Computed values

gallium selenide, 2D form, bilayer, 180° twist, Se on top of Ga
functional: rev-vdW-DF2
valence band maximum below the vacuum level: 5.67 eV

silver indium sulfide (space group No. 115)
functional: LDA
formation enthalpy: -0.51 eV/atom

ordered FeSe0.5Te0.5 (space group No. 187)
functional: PET-OMat-S (machine-learned potential)
formation enthalpy: 0.05 eV/atom

ordered PdSi0.5Ge0.5 (space group No. 26), (1,1) superlattice
functional: r²SCAN+rVV10
N(E) within ~0.4 eV of EF: 0.259 states/eV per atom